Relaxed structures from a DFT study of interstitial Ar in ScAl7N8 (Cm)

They can include metastable forms and reference structures, such as a clean host or a free molecule. Learned potentials proposed many of the starting structures, and made any amorphous part.

A periodic cell (Al28ArN32Sc4), relaxed in r2SCAN with forces of up to 0.18 eV/Å left:
65
Lattice="-5.0116 6.3218 5.4805 5.0116 6.3218 -5.4805 -5.0257 6.3218 -5.484" pbc="T T T"
Sc -0.036 12.663 -10.898
Al 0.041 11.07 -8.287
N -0.4 9.45 -7.554
Al 2.334 9.473 -7.478
Al -2.262 9.484 -7.372
Al -2.437 12.588 -7.281
N -0.526 12.608 -7.31
Al -2.501 15.778 -7.298
Ar -4.136 8.608 -5.882
N -2.86 6.327 -5.471
N -2.124 9.531 -5.451
Sc -0.071 9.503 -5.491
N 2.083 9.468 -5.502
Sc -5.008 12.518 -5.488
N -2.916 12.569 -5.468
Al -4.993 15.77 -5.47
N -3.044 15.783 -5.458
N -5.583 14.241 -4.566
Al -2.473 14.17 -4.574
Al -2.183 7.853 -4.513
N -5.782 10.936 -4.481
Al -2.244 11.097 -4.513
N -5.629 17.263 -4.539
N -0.297 7.711 -4.45
Al 2.218 7.752 -4.447
N -5.97 7.865 -4.38
N -0.343 11.254 -4.418
N -3.114 4.786 -2.806
Al -5.046 7.894 -2.767
N -3.079 7.908 -2.813
Al -4.993 10.995 -2.79
N -3.061 11.021 -2.782
N -3.092 14.142 -2.789
Al -4.959 14.153 -2.815
Al -0.02 4.706 -2.738
N 1.943 4.69 -2.708
Al 0.046 7.847 -2.637
N 1.898 7.844 -2.583
Al 0.064 11.093 -2.647
N -0.807 3.173 -1.95
Al -2.523 6.318 -1.877
N -0.648 6.278 -1.925
N -5.63 9.458 -1.948
Al -2.451 9.463 -1.865
N -5.525 12.602 -1.867
Al -2.509 12.602 -1.853
N -0.621 12.66 -1.885
N -0.541 9.47 -1.832
Al -7.427 12.639 -1.827
Al -1.062 3.098 0.025
Al -4.949 6.363 -0.002
N -3.042 6.362 -0.037
N -2.936 9.445 -0.036
Sc -4.999 9.457 -0.021
Al -4.97 12.547 -0.027
N -3.076 12.527 -0.033
Al -2.435 7.9 0.905
Al -2.477 10.996 0.922
Al -7.458 11.062 0.908
Al -2.67 4.823 1.003
N -5.612 7.809 0.956
N -5.589 11.108 0.968
Al -5.04 7.896 2.712
N -3.032 7.903 2.724
N -3.069 4.743 2.842

A periodic cell (Al28ArN32Sc4, charge +2), relaxed in r2SCAN with forces of up to 0.17 eV/Å left:
65
Lattice="-5.0116 6.3218 5.4805 5.0116 6.3218 -5.4805 -5.0257 6.3218 -5.484" pbc="T T T"
Sc -0.052 12.671 -10.856
Al 0.004 10.982 -8.227
N -0.647 9.419 -7.414
Al -2.405 12.606 -7.382
N -0.541 12.613 -7.406
Al -2.575 9.442 -7.279
Sc -4.67 12.705 -5.589
N -2.638 12.53 -5.494
Al -0.229 12.514 -5.526
N -2.819 15.795 -5.496
N -2.994 6.298 -5.43
Al 0.007 6.317 -5.378
N 1.941 6.291 -5.4
N -3.068 9.449 -5.424
Al -5.019 9.543 -5.403
Sc -0.024 9.473 -5.421
N 2.041 9.486 -5.429
N -4.005 14.813 -5.036
N -0.618 7.802 -4.459
Al -2.495 7.871 -4.5
Al 2.511 7.91 -4.513
N -5.652 8.048 -4.481
Al -2.455 10.965 -4.468
N -5.586 11.141 -4.538
N -5.715 17.255 -4.484
N -0.61 11.082 -4.429
Al -2.389 14.089 -4.424
Al -5.01 11.085 -2.757
N -3.113 4.69 -2.691
N 1.896 4.718 -2.679
Al -0.007 4.762 -2.67
Al -4.994 7.919 -2.745
N -3.105 7.887 -2.701
Al -0.026 7.881 -2.703
N 1.888 7.862 -2.697
N -3.119 11.04 -2.689
Al 0.032 11.093 -2.727
N -2.926 14.173 -2.577
Al -4.753 14.221 -2.368
N -5.658 9.506 -2.015
Al -7.515 9.465 -1.95
N -0.625 9.509 -1.872
Al -2.578 6.309 -1.771
N -0.661 6.334 -1.844
Al -2.559 9.451 -1.793
Al -7.514 12.639 -1.77
N -0.632 12.575 -1.826
N -5.554 12.65 -1.766
Al -2.425 3.19 -1.74
N -0.558 3.202 -1.748
Al -2.486 12.54 -1.728
Al -0.064 9.727 -0.168
N -3.272 6.253 0.002
N -3.149 9.431 0.032
Sc -5.266 9.556 -0.042
Al -2.489 4.777 0.929
Al -3.493 7.823 0.982
Al -2.589 10.989 0.981
Al -7.488 11.122 1.033
N -5.458 7.783 1.06
N -5.63 11.185 1.061
Ar -1.179 7.722 1.212
N -3.076 4.764 2.764
N -3.235 7.863 2.865
Al -5.117 7.881 2.958

A periodic cell (Al28ArN32Sc4, charge +4), relaxed in r2SCAN with forces of up to 0.27 eV/Å left:
65
Lattice="-5.0116 6.3218 5.4805 5.0116 6.3218 -5.4805 -5.0257 6.3218 -5.484" pbc="T T T"
Al 0.095 11.049 -8.225
N -0.608 9.491 -7.522
Al -2.46 9.505 -7.426
Al -2.351 12.598 -7.36
N -0.481 12.62 -7.319
Al -2.63 15.827 -7.31
Sc -4.494 13.604 -6.04
Al -4.737 9.398 -5.664
Sc -0.102 9.482 -5.594
N -3.04 6.358 -5.474
N -2.917 9.533 -5.483
N 1.991 9.546 -5.468
N -2.764 12.676 -5.479
N -3.098 15.776 -5.453
N 2.011 6.401 -5.438
Al -5.066 15.997 -5.375
N -0.597 7.81 -4.617
Al -2.445 7.876 -4.554
Al 2.42 8.017 -4.487
Al -2.35 11.131 -4.525
N -5.604 14.385 -4.545
N -5.622 17.459 -4.472
N -0.41 11.175 -4.445
Al -2.379 14.261 -4.448
N -5.612 8.356 -4.29
N -5.908 9.614 -3.488
Al -0.061 7.928 -2.91
Al 0.041 4.807 -2.758
Al -4.964 14.24 -2.802
N -3.032 4.744 -2.722
N 1.942 4.774 -2.737
N -2.989 7.932 -2.723
N 1.867 7.879 -2.655
N -3.014 11.067 -2.729
N -3.061 14.263 -2.701
Al -4.8 7.79 -2.613
Al -4.848 11.054 -2.572
Al 0.001 11.121 -2.601
N -0.595 6.383 -1.992
N -5.674 9.384 -2.011
N -5.533 12.614 -1.869
N -0.617 12.703 -1.859
Al -2.445 3.189 -1.798
N -0.506 3.186 -1.815
Al -2.448 6.314 -1.805
Al -2.39 9.488 -1.796
N -0.489 9.46 -1.785
Al -7.477 12.671 -1.812
Al -2.49 12.711 -1.809
Al -5.044 6.403 0.02
N -3.114 6.386 -0.001
Sc -5.003 9.508 -0.011
N -2.941 9.54 -0.003
Al -4.955 12.645 -0.012
Sc -0.092 0.175 0.089
Ar -0.483 5.296 0.518
Al -2.454 7.931 0.926
Al -7.497 11.106 0.941
Al -2.486 11.109 0.949
N -5.6 11.165 0.944
Al -3.147 4.798 0.978
N -5.551 7.883 1.014
Al -4.932 7.902 2.749
N -3.119 4.793 2.833
N -3.046 7.903 2.755

A periodic cell (Al28ArN32Sc4, charge -2), relaxed in r2SCAN with forces of up to 0.16 eV/Å left:
65
Lattice="-5.0116 6.3218 5.4805 5.0116 6.3218 -5.4805 -5.0257 6.3218 -5.484" pbc="T T T"
Sc 0.037 12.469 -10.729
Al -0.369 11.344 -8.2
N -0.694 9.568 -7.42
Al -2.592 9.506 -7.276
Al -2.663 12.718 -7.202
N -0.815 12.825 -7.079
Al 0.052 6.441 -5.533
N 1.897 6.481 -5.538
Sc 0.017 9.521 -5.519
N 2.093 9.481 -5.499
Al -4.943 9.429 -5.375
N -3.014 9.463 -5.389
Al 0.017 12.573 -5.411
Sc -5.085 12.744 -5.415
N -3.02 12.688 -5.346
Al -2.427 7.847 -4.541
N -5.61 7.928 -4.509
N -0.567 7.859 -4.49
Al 2.56 7.919 -4.548
N -5.594 10.978 -4.53
Al -2.475 11.086 -4.513
Al -2.249 14.175 -4.506
N -0.598 11.112 -4.429
N -5.864 14.31 -4.414
Ar -4.086 16.241 -4.283
N -2.15 4.61 -2.784
Al -4.925 7.73 -2.782
N -3.029 7.865 -2.766
Al -4.938 11.076 -2.788
Al 0.006 7.97 -2.693
N 1.908 7.952 -2.741
Al 0.036 11.047 -2.657
N -3.063 11.099 -2.721
N -3.04 14.233 -2.73
Al -5.037 14.293 -2.734
Al -0.19 4.74 -2.596
N 1.757 4.786 -2.527
N -5.422 9.442 -2.143
Al -2.526 6.217 -1.938
N -0.566 6.455 -1.852
Al -7.309 9.449 -1.922
Al -2.583 9.461 -1.943
N -5.528 12.66 -1.873
Al -2.261 3.079 -1.789
N -0.644 9.52 -1.762
Al -7.425 12.595 -1.812
N -0.575 12.567 -1.795
Al -2.459 12.654 -1.803
N -0.379 3 -1.684
Sc -5.08 9.335 -0.115
N -7.168 9.412 -0.095
N -2.964 9.377 -0.056
N -3.076 6.213 -0.035
N -7.792 12.545 0.02
Al -1.086 9.557 0.099
Al -2.44 4.693 0.921
Al -7.009 11.058 0.869
N -5.109 11.173 0.904
Al -2.699 7.769 1.003
Al -3.063 11.191 1.025
N -5.384 7.696 1.141
N -1.234 11.116 1.06
N -3.035 4.713 2.756
Al -4.909 7.781 2.912
N -3.05 7.839 2.858

A periodic cell (Al28ArN32Sc4, charge -1, atomic moments summing to 0.6 μB), relaxed in r2SCAN with forces of up to 0.20 eV/Å left:
65
Lattice="-5.0116 6.3218 5.4805 5.0116 6.3218 -5.4805 -5.0257 6.3218 -5.484" pbc="T T T"
Sc -0.024 12.63 -10.898
Al -0.026 10.996 -8.288
N -0.635 9.404 -7.492
N -0.593 12.635 -7.496
Al -2.554 9.45 -7.355
Al -2.494 12.594 -7.387
Sc -4.673 12.623 -5.62
N -2.961 6.393 -5.472
N -3.046 9.515 -5.465
Sc -0.002 9.494 -5.519
Al -0.417 12.545 -5.542
N -2.467 12.602 -5.476
Al -4.655 15.857 -5.506
N 1.998 6.311 -5.421
Al 0.059 6.387 -5.434
N 2.056 9.522 -5.443
Al -5.002 9.576 -5.447
N -5.622 8.047 -4.555
N -5.616 17.172 -4.581
Al -2.475 7.943 -4.534
N -0.591 7.868 -4.49
Al 2.54 7.939 -4.543
Al -2.417 11.017 -4.476
N -5.631 11.11 -4.546
Al -2.486 14.263 -4.483
N -4.302 14.372 -4.519
N -0.584 11.043 -4.408
N 1.985 4.689 -2.8
Al -5.003 7.942 -2.797
Al -4.992 11.12 -2.795
N -3.127 4.733 -2.746
Al -0.033 7.913 -2.705
N 1.899 7.916 -2.727
N -3.115 7.957 -2.749
N -3.086 11.075 -2.706
Al 0.053 11.067 -2.695
Al -4.674 14.267 -2.709
Al 0.076 4.891 -2.626
N -2.768 14.258 -2.5
N -5.628 9.527 -2.091
Al -7.474 9.543 -1.98
N -0.793 6.422 -1.886
N -0.605 12.582 -1.856
Al -2.394 3.268 -1.751
N -0.53 3.292 -1.773
Al -2.659 6.354 -1.807
Al -2.505 9.479 -1.77
Al -2.454 12.597 -1.754
Al -7.488 12.709 -1.824
N -5.509 12.714 -1.837
N -0.523 9.493 -1.749
N -3.449 6.23 -0.07
N -7.694 9.716 -0.108
Sc -5.369 9.665 -0.075
N -3.254 9.487 -0.042
Al -2.539 4.825 0.892
Ar -1.522 7.682 0.935
Al -3.626 7.855 0.922
Al -2.509 10.947 0.888
N -5.513 7.883 1.027
Al -7.411 11.231 0.993
N -5.559 11.307 1.085
N -3.062 4.824 2.728
N -3.309 7.895 2.844
Al -5.206 7.933 2.929

A periodic cell (Al28ArN32Sc4, charge +1, atomic moments summing to 0.8 μB), relaxed in r2SCAN with forces of up to 0.22 eV/Å left:
65
Lattice="-5.0116 6.3218 5.4805 5.0116 6.3218 -5.4805 -5.0257 6.3218 -5.484" pbc="T T T"
Al 0.047 11.073 -8.288
N -0.412 9.45 -7.537
Al -2.262 9.486 -7.452
Al 2.361 9.466 -7.495
Al -2.437 12.592 -7.288
N -0.528 12.607 -7.315
Al -2.504 15.778 -7.306
Ar -4.051 8.754 -5.773
N -2.866 6.337 -5.469
Sc 0.01 9.465 -5.514
N 2.081 9.469 -5.505
N -2.931 12.578 -5.476
Al -4.997 15.771 -5.471
N -3.046 15.784 -5.466
Sc -5.036 6.341 -5.437
N -2.138 9.554 -5.436
Al -2.475 14.177 -4.578
N -5.6 14.252 -4.556
N -0.3 7.718 -4.46
Al -2.164 7.781 -4.461
N -5.778 10.941 -4.485
Al -2.28 11.16 -4.472
N -0.396 11.191 -4.456
N -5.624 17.271 -4.54
Al 2.247 7.739 -4.447
N -5.94 7.875 -4.416
N -3.106 4.775 -2.803
Al -5.05 7.892 -2.772
N -3.081 7.906 -2.803
Al -5.006 10.997 -2.784
N -3.074 11.023 -2.771
Al -4.961 14.148 -2.815
N -3.095 14.144 -2.791
Al -0.02 4.704 -2.738
N 1.942 4.696 -2.714
Al 0.052 11.072 -2.661
Al 0.053 7.846 -2.636
N 1.905 7.843 -2.599
N -5.634 9.455 -1.953
N -0.777 3.152 -1.922
Al -2.529 6.31 -1.865
N -0.652 6.278 -1.931
Al -2.453 9.461 -1.854
N -5.536 12.604 -1.864
N -0.618 12.646 -1.899
N -0.543 9.463 -1.833
Al -7.437 12.639 -1.825
Al -2.509 12.609 -1.847
Al -1.066 3.106 0.018
Sc 0 6.215 -0.007
Al -4.964 6.345 -0.01
N -3.057 6.351 -0.024
Sc -5.009 9.446 -0.02
N -2.944 9.447 -0.032
Al -4.968 12.535 -0.031
N -3.077 12.533 -0.034
Al -2.451 7.901 0.906
Al -2.475 11.002 0.91
Al -7.463 11.056 0.904
Al -2.645 4.83 1.009
N -5.613 7.787 0.962
N -5.594 11.104 0.97
Al -5.035 7.887 2.718
N -3.045 7.908 2.741
N -3.083 4.746 2.828

A periodic cell (Al28ArN32Sc4, charge +3, atomic moments summing to 0.7 μB), relaxed in r2SCAN with forces of up to 0.31 eV/Å left:
65
Lattice="-5.0116 6.3218 5.4805 5.0116 6.3218 -5.4805 -5.0257 6.3218 -5.484" pbc="T T T"
Sc -0.06 12.663 -10.853
Al 0.003 10.985 -8.199
N -0.637 9.42 -7.371
Al -2.42 12.609 -7.358
N -0.548 12.608 -7.372
Al -2.566 9.445 -7.263
Sc -4.753 12.669 -5.551
Al -0.145 12.519 -5.526
N -2.734 12.559 -5.485
N -2.672 15.762 -5.466
N -3.004 6.289 -5.436
Al 0 6.295 -5.36
N 1.928 6.299 -5.419
Al -5.022 9.517 -5.405
N -3.074 9.453 -5.42
Sc -0.039 9.491 -5.378
N 2.027 9.479 -5.447
N -3.89 15.051 -5.223
N -0.63 7.786 -4.47
Al -2.509 7.868 -4.509
Al 2.504 7.906 -4.523
N -5.662 8.033 -4.477
Al -2.476 10.987 -4.481
N -5.598 11.111 -4.531
Al -2.345 14.078 -4.451
N -0.631 11.125 -4.436
N -5.743 17.265 -4.445
Ar -6.081 14.155 -4.212
Al -5.01 11.076 -2.752
N -3.11 4.692 -2.701
Al 0.001 4.741 -2.65
N 1.896 4.717 -2.662
Al -5.002 7.894 -2.746
N -3.118 7.867 -2.714
Al -0.023 7.864 -2.724
N 1.889 7.868 -2.698
N -3.13 11.041 -2.701
Al 0.018 11.1 -2.734
N -2.994 14.175 -2.653
Al -4.772 14.184 -2.214
Al -7.483 9.47 -1.991
N -5.638 9.49 -2.013
N -0.666 9.49 -1.927
Al -2.435 3.182 -1.761
N -0.565 3.177 -1.75
Al -2.565 6.308 -1.782
N -0.65 6.328 -1.842
Al -2.602 9.441 -1.836
Al -2.497 12.542 -1.754
Al -7.519 12.622 -1.77
N -0.644 12.581 -1.827
N -5.575 12.607 -1.738
Al -0.334 9.734 -0.194
N -3.208 6.261 0.007
N -3.088 9.428 0.029
Sc -5.245 9.541 -0.037
Al -2.488 4.762 0.924
Al -3.44 7.822 0.988
Al -2.62 11.014 1.001
Al -7.457 11.157 1.041
N -5.41 7.765 1.06
N -5.608 11.164 1.08
N -3.091 4.749 2.763
N -3.195 7.859 2.863
Al -5.078 7.872 2.954

A periodic cell (Al28ArN32Sc4, charge +4), relaxed in r2SCAN with forces of up to 1.04 eV/Å left:
65
Lattice="-5.0116 6.3218 5.4805 5.0116 6.3218 -5.4805 -5.0257 6.3218 -5.484" pbc="T T T"
Al 0.018 11.061 -8.095
N -0.74 9.51 -7.376
N -0.587 12.637 -7.256
Al -2.594 9.465 -7.188
Al -2.488 12.637 -7.246
Al -2.593 15.809 -7.192
N -2.802 6.317 -5.45
Sc -0.059 9.449 -5.458
Al -0.858 6.318 -5.399
Al -5.013 9.494 -5.447
N -3.113 9.483 -5.403
N 2.023 9.491 -5.431
Sc -5.056 12.637 -5.438
N -2.991 12.639 -5.423
Al -0.051 12.64 -5.423
Al -5.011 15.776 -5.442
N -3.11 15.798 -5.407
Sc -4.951 6.305 -5.346
Ar 1.668 6.323 -5.063
N -5.701 10.946 -4.496
Al -2.515 11.058 -4.533
N -0.642 11.139 -4.456
Al -2.515 14.223 -4.537
N -5.701 14.325 -4.495
N -0.705 7.85 -4.414
N -5.556 7.999 -4.423
Al -2.572 7.987 -4.407
N -5.556 17.263 -4.412
Al 2.742 8.403 -4.175
Al -5.139 10.949 -2.751
Al 0.072 10.924 -2.799
N -3.215 10.952 -2.75
Al -5.139 14.33 -2.751
N -3.217 14.33 -2.755
Al -0.032 4.758 -2.684
Al -0.031 7.873 -2.682
N -3.122 4.722 -2.624
N 1.883 4.716 -2.628
Al -4.994 7.888 -2.62
N -3.122 7.914 -2.625
N 1.883 7.915 -2.63
Al -3.157 12.643 -2.136
N -0.654 6.316 -1.883
N -5.75 9.442 -1.905
Al -7.557 12.642 -1.881
N -0.317 12.653 -1.928
N -0.566 3.133 -1.786
Al -2.473 3.154 -1.769
Al -2.534 6.317 -1.789
Al -2.47 9.48 -1.769
N -0.563 9.499 -1.783
N -5.486 12.639 -1.812
N -1.46 12.624 -1.304
N -3.124 6.316 0.032
Sc -5.068 9.513 0.015
N -2.987 9.467 0.049
Al -2.531 4.789 0.918
Al -2.53 7.845 0.915
N -5.654 7.825 1.008
Al -7.581 10.968 1.075
N -5.716 11.107 1.064
Al -2.275 10.561 1.303
Al -4.945 8.032 2.669
N -3.08 4.732 2.766
N -3.083 7.906 2.761

A periodic cell (Al28ArN32Sc4, charge +4, atomic moments summing to 1.4 μB), relaxed in r2SCAN with forces of up to 0.93 eV/Å left:
65
Lattice="-5.0116 6.3218 5.4805 5.0116 6.3218 -5.4805 -5.0257 6.3218 -5.484" pbc="T T T"
Al 0.029 11.077 -8.095
N -0.737 9.531 -7.38
Al -2.588 9.47 -7.187
Al -2.485 12.639 -7.239
N -0.584 12.639 -7.246
Al -2.588 15.806 -7.186
N -2.813 6.317 -5.467
Sc -0.056 9.447 -5.458
Sc -4.937 6.317 -5.375
Al -0.856 6.317 -5.389
Al -5.006 9.497 -5.448
N -3.107 9.487 -5.402
N 2.024 9.477 -5.428
Sc -5.055 12.638 -5.434
N -2.987 12.639 -5.42
Al -0.046 12.638 -5.412
Al -5.005 15.781 -5.447
N -3.107 15.79 -5.401
Ar 1.682 6.315 -5.037
N -5.709 10.94 -4.504
Al -2.512 11.064 -4.517
N -0.633 11.131 -4.454
Al -2.511 14.213 -4.517
N -5.708 14.338 -4.504
N -0.707 7.847 -4.413
N -5.54 7.98 -4.426
Al -2.571 7.996 -4.403
N -5.539 17.298 -4.425
Al 2.754 8.4 -4.169
Al -5.141 10.912 -2.769
Al 0.078 10.928 -2.785
N -3.237 10.951 -2.754
N -3.236 14.326 -2.753
Al -5.14 14.365 -2.768
Al -0.028 4.758 -2.676
Al -0.028 7.876 -2.677
N -3.113 4.721 -2.621
N 1.888 4.718 -2.627
Al -4.983 7.878 -2.615
N -3.113 7.913 -2.62
N 1.887 7.916 -2.627
Al -3.291 12.638 -2.103
N -0.419 12.639 -2.038
N -0.647 6.317 -1.879
N -5.748 9.424 -1.9
Al -7.516 12.638 -1.905
Al -2.471 3.139 -1.768
N -0.561 3.134 -1.781
Al -2.526 6.317 -1.781
Al -2.471 9.495 -1.768
N -0.56 9.5 -1.78
N -5.445 12.639 -1.808
N -1.532 12.634 -1.373
N -3.12 6.318 0.039
Sc -5.067 9.509 0.023
N -2.987 9.479 0.053
Al -2.536 4.78 0.915
Al -2.535 7.854 0.915
N -5.644 7.824 1.026
Al -7.582 10.96 1.078
N -5.718 11.109 1.068
Al -2.256 10.556 1.312
Al -4.934 8.029 2.695
N -3.066 4.728 2.769
N -3.066 7.904 2.77

A periodic cell (Al28ArN32Sc4, charge +3, atomic moments summing to 0.7 μB), relaxed in r2SCAN with forces of up to 0.30 eV/Å left:
65
Lattice="-5.0116 6.3218 5.4805 5.0116 6.3218 -5.4805 -5.0257 6.3218 -5.484" pbc="T T T"
Al 0.083 11.003 -8.246
Ar -2.923 14.144 -7.73
N -0.661 9.491 -7.43
Al -2.547 9.4 -7.327
N -0.41 12.595 -7.249
Al -2.159 12.095 -6.973
N 2.132 9.584 -5.593
Sc 4.955 6.323 -5.469
N -3.076 9.467 -5.464
Sc 0.067 9.518 -5.545
Sc -5.004 12.628 -5.474
N -2.92 12.563 -5.393
Al -4.99 15.816 -5.422
N -3.015 15.839 -5.397
Al 2.444 7.937 -4.852
N -0.691 7.696 -4.702
Al -2.604 7.881 -4.597
N -5.59 10.967 -4.486
N -0.582 11.099 -4.481
Al -2.456 14.183 -4.502
N -5.57 14.309 -4.499
N -5.599 17.3 -4.479
N -5.727 7.995 -4.429
Al -2.471 10.999 -4.446
N 0.5 8.028 -4.002
Al -4.954 11.053 -2.765
N -3.068 4.723 -2.729
N 1.954 4.734 -2.684
Al 0.041 4.774 -2.717
Al -4.972 7.917 -2.701
N -2.959 7.925 -2.703
N -3.085 11.047 -2.694
Al 0.025 11.052 -2.709
Al -4.982 14.235 -2.74
N -3.077 14.236 -2.71
Al -0.705 7.922 -2.625
Al -2.387 3.175 -1.898
N -0.7 6.278 -1.902
N -5.566 9.507 -1.874
N -5.568 12.613 -1.882
Al -2.477 12.635 -1.89
N -0.61 12.629 -1.937
N -0.487 3.153 -1.842
Al -2.584 6.237 -1.754
Al -7.477 12.704 -1.845
N -0.603 9.53 -1.744
Al -2.51 9.576 -1.716
Al -7.313 9.948 -1.555
Al -4.953 12.507 -0.116
N -3.028 12.582 -0.052
Al -0.031 3.16 0.03
N -8 12.629 -0.017
Al -4.916 6.305 0.124
N -3.015 6.324 0.079
Sc -4.981 9.441 0.107
N -2.949 9.485 0.078
Al -2.424 4.736 0.954
N -5.607 7.769 1.017
Al -2.423 7.912 0.962
Al -2.439 11.049 0.981
Al -7.471 11.124 1.003
N -5.588 11.171 0.992
N -3.079 7.876 2.74
N -3.072 4.771 2.765
Al -4.975 7.867 2.759

A periodic cell (Al28ArN32Sc4, charge +3, atomic moments summing to 0.7 μB), relaxed in r2SCAN with forces of up to 0.26 eV/Å left:
65
Lattice="-5.0116 6.3218 5.4805 5.0116 6.3218 -5.4805 -5.0257 6.3218 -5.484" pbc="T T T"
Al 0.088 11.086 -8.231
Al -2.502 9.448 -7.415
N -0.632 9.581 -7.429
Al -2.38 12.662 -7.399
N -0.477 12.629 -7.32
Al -2.533 15.697 -7.251
N -2.966 9.441 -5.556
N -2.95 6.309 -5.47
Al -4.92 9.447 -5.526
Sc 0.107 9.358 -5.543
N 2.139 9.439 -5.528
Sc -4.937 12.623 -5.457
N -2.857 12.655 -5.549
N 2.053 6.355 -5.368
Al -4.878 15.812 -5.402
N -2.977 15.787 -5.436
Al 0.123 6.365 -5.259
Al -2.135 11.05 -5.174
N -5.62 10.917 -4.622
N -0.397 11.11 -4.579
Al -2.371 14.202 -4.555
Al -2.428 7.861 -4.536
Al 2.67 7.95 -4.51
N -5.492 7.991 -4.503
N -5.566 14.308 -4.493
N -5.534 17.295 -4.503
N -0.57 7.831 -4.407
Ar -2.867 10.613 -2.999
N 1.998 7.879 -2.753
Al -5.673 10.837 -2.847
Al 0.103 11.061 -2.765
N -3.034 14.328 -2.767
Al -4.914 14.446 -2.784
N -3.021 4.708 -2.742
Al 0.091 4.738 -2.735
N 1.987 4.75 -2.741
N -3.001 7.835 -2.701
Al 0.14 7.838 -2.724
Al -4.909 7.858 -2.738
N -4.543 12.097 -2.087
N -0.725 12.574 -2.006
N -0.455 3.129 -1.864
Al -2.346 3.19 -1.858
Al -2.426 6.229 -1.867
N -0.547 6.305 -1.908
N -5.67 9.33 -1.912
N -0.359 9.448 -1.792
Al -7.475 12.722 -1.762
Al -2.61 12.869 -1.711
N -5.529 13.01 -1.626
Al -2.119 8.952 -1.531
N -2.958 6.34 -0.025
Al -4.871 6.356 -0.029
N -2.864 9.447 0.036
Sc -4.948 9.498 -0.022
Sc -0.004 12.628 -0.045
Al -2.475 4.721 0.802
N -5.518 7.803 0.945
Al -7.434 11.071 0.936
Al -2.421 7.863 1
Al -2.377 11.038 0.953
N -5.552 11.156 0.984
Al -4.99 7.847 2.712
N -2.815 4.758 2.756
N -3.078 7.849 2.752

A periodic cell (Al28ArN32Sc4, charge +1, atomic moments summing to 0.8 μB), relaxed in r2SCAN with forces of up to 0.17 eV/Å left:
65
Lattice="-5.0116 6.3218 5.4805 5.0116 6.3218 -5.4805 -5.0257 6.3218 -5.484" pbc="T T T"
Sc -0.04 12.64 -10.901
Al 0.005 11.009 -8.268
N -0.647 9.439 -7.465
N -0.547 12.645 -7.46
Al -2.406 12.649 -7.44
Al -2.564 9.466 -7.343
Al -0.332 12.534 -5.552
Sc -4.696 12.615 -5.554
N -2.976 6.38 -5.482
N -3.062 9.507 -5.467
Sc -0.004 9.498 -5.494
N 2.061 9.514 -5.455
N -2.611 12.596 -5.539
Al -4.692 15.928 -5.518
N -2.731 15.953 -5.544
N 1.989 6.325 -5.435
Al 0.051 6.39 -5.44
Al -5.012 9.547 -5.437
Al -2.477 7.931 -4.537
N -0.594 7.859 -4.48
Al 2.544 7.94 -4.547
N -5.617 8.042 -4.526
Al -2.438 11.004 -4.49
N -5.621 11.114 -4.548
Al -2.438 14.232 -4.513
N -4.389 14.418 -4.456
N -5.639 17.194 -4.543
N -0.608 11.076 -4.426
Al -4.963 7.949 -2.782
Al -4.993 11.116 -2.782
N -3.098 4.739 -2.741
Al 0.024 4.817 -2.71
N 1.926 4.756 -2.732
N -3.067 7.94 -2.725
Al -0.012 7.911 -2.711
N 1.908 7.912 -2.73
N -3.09 11.074 -2.716
Al 0.041 11.076 -2.704
Al -4.73 14.276 -2.616
N -2.818 14.262 -2.578
N -5.636 9.527 -2.081
Al -7.486 9.529 -1.974
N -0.618 12.594 -1.866
Al -2.399 3.259 -1.763
N -0.531 3.265 -1.777
Al -2.592 6.338 -1.802
N -0.657 6.364 -1.85
Al -2.504 9.491 -1.764
Al -2.467 12.597 -1.772
Al -7.498 12.706 -1.834
N -5.524 12.713 -1.842
N -0.519 9.486 -1.744
N -3.381 6.239 -0.056
Sc -5.344 9.646 -0.087
N -3.25 9.506 -0.017
Ar -1.475 7.744 0.819
Al -2.532 4.807 0.904
Al -3.615 7.863 0.923
Al -2.537 10.985 0.921
N -5.51 7.843 1.008
Al -7.438 11.217 0.979
N -5.592 11.294 1.04
N -3.069 4.808 2.735
N -3.271 7.906 2.806
Al -5.172 7.918 2.92

A periodic cell (Al28ArN32Sc4), relaxed in r2SCAN with forces of up to 0.28 eV/Å left:
65
Lattice="-5.0116 6.3218 5.4805 5.0116 6.3218 -5.4805 -5.0257 6.3218 -5.484" pbc="T T T"
Sc -0.036 12.62 -10.895
Al 0.006 10.992 -8.278
N -0.642 9.419 -7.479
N -0.542 12.64 -7.488
Al -2.4 12.643 -7.444
Al -2.567 9.459 -7.343
Al -0.369 12.531 -5.555
N -2.564 12.572 -5.557
N -2.705 16.012 -5.587
N -2.975 6.393 -5.476
N -3.061 9.507 -5.463
Sc 0 9.491 -5.508
Sc -4.683 12.655 -5.531
Al -4.667 15.863 -5.497
N 1.994 6.321 -5.416
Al 0.056 6.39 -5.442
N 2.062 9.525 -5.441
Al -5.012 9.56 -5.434
N -5.636 17.167 -4.552
Al -2.472 7.936 -4.535
N -0.588 7.861 -4.479
Al 2.547 7.945 -4.545
N -5.614 8.04 -4.541
Al -2.431 11.006 -4.492
N -5.624 11.122 -4.544
Al -2.498 14.254 -4.491
N -4.322 14.358 -4.498
N -0.602 11.059 -4.42
Al -4.961 7.949 -2.794
Al -4.991 11.125 -2.783
N -3.096 4.737 -2.744
N 1.927 4.75 -2.736
Al 0.025 4.826 -2.702
N -3.066 7.943 -2.726
Al -0.012 7.915 -2.705
N 1.912 7.916 -2.728
N -3.086 11.079 -2.716
Al 0.045 11.064 -2.698
Al -4.69 14.266 -2.684
N -2.773 14.253 -2.508
N -5.626 9.524 -2.098
Al -7.477 9.548 -1.983
N -0.607 12.576 -1.854
N -0.529 3.28 -1.769
Al -2.593 6.339 -1.799
N -0.66 6.372 -1.847
Al -2.506 9.496 -1.758
Al -2.457 12.594 -1.751
Al -7.497 12.717 -1.831
N -5.519 12.718 -1.839
Al -2.395 3.256 -1.75
N -0.521 9.484 -1.742
N -3.414 6.23 -0.07
Sc -5.384 9.651 -0.088
N -3.286 9.52 -0.028
Al -2.535 4.825 0.903
Ar -1.542 7.779 0.854
Al -3.64 7.854 0.924
Al -2.539 10.972 0.917
N -5.536 7.847 1.009
Al -7.431 11.223 0.971
N -5.586 11.304 1.05
N -3.068 4.824 2.728
N -3.306 7.907 2.825
Al -5.213 7.917 2.924
